Computed values

crystal  symmetry  case  functional  remark  result
Ti4VGa5  P4/mmm  (110) surface, 5.8 Å film  r²SCAN  doubtful  mean NN distance 2.759 angstrom; slab thickness d between the centres of the outermost atoms 4.068 angstrom; minimum interatomic distance 2.678 angstrom
MoCo5  P-62m  (10-10) face, 11.3 Å film  r²SCAN  doubtful  mean NN distance 2.442 angstrom; slab thickness d between the centres of the outermost atoms 10.02 angstrom; minimum interatomic distance 2.353 angstrom
LaIrSb  P-62m  (10-10) face, 19.4 Å film  GGA-PBEsol  -  mean NN distance 2.838 angstrom; slab thickness d between the centres of the outermost atoms 18.06 angstrom; minimum interatomic distance 2.637 angstrom
IrIn  C2/m  (100) face, 17.4 Å film  GGA-PBEsol  doubtful: the cells may differ in a second way, such as a distortion that only some of them made, so their differences needn't come from the stated change  mean NN distance 2.651 angstrom; slab thickness d between the centres of the outermost atoms 17.06 angstrom; minimum interatomic distance 2.491 angstrom
Ca2RhAl3  P63/mmc  (10-10) face, 14.4 Å film  r²SCAN  -  mean NN distance 2.802 angstrom; slab thickness d between the centres of the outermost atoms 12.98 angstrom; minimum interatomic distance 2.609 angstrom
AgSCO3F3  R-3  nanosheet, 1 layer  r2SCAN+D3(BJ)  -  mean NN distance 1.517 angstrom; separation of the outermost nuclei along the surface normal 8.546 angstrom; unit-cell edge length a 5.127 angstrom
ZnWO4  P21/c  (010) surface, 7.0 Å film  HSE  -  mean NN distance 1.837 angstrom; slab thickness d between the centres of the outermost atoms 7.049 angstrom; minimum interatomic distance 1.751 angstrom
TaNb2C3  P4/nmm  (100) surface, 7.9 Å film  r²SCAN  -  mean NN distance 2.143 angstrom; slab thickness d between the centres of the outermost atoms 6.341 angstrom; minimum interatomic distance 2.081 angstrom
HfTiInN  P-3m1  (11-20) surface, 7.9 Å film  r²SCAN  -  mean NN distance 2.297 angstrom; slab thickness d between the centres of the outermost atoms 6.418 angstrom; minimum interatomic distance 1.969 angstrom
Ba3Ag4Sn2  C2/m  (001) face, 9.3 Å film  r²SCAN  -  mean NN distance 2.987 angstrom; slab thickness d between the centres of the outermost atoms 6.772 angstrom; minimum interatomic distance 2.668 angstrom
TiCoNiCu  -  film, in (110) orientation,, about 8 Å thick, with Mo for the outermost Cu  GGA-PBEsol  -  mean NN distance 2.413 angstrom; separation of the outermost nuclei along the surface normal 6.907 angstrom; nearest-neighbour distance from a substitution site to the rest of the slab 2.357 angstrom
MnPtAl  P63/mmc  (11-20) face, 4.3 Å film  GGA-PBEsol  -  mean NN distance 2.572 angstrom; slab thickness d between the centres of the outermost atoms 2.436 angstrom; minimum interatomic distance 2.537 angstrom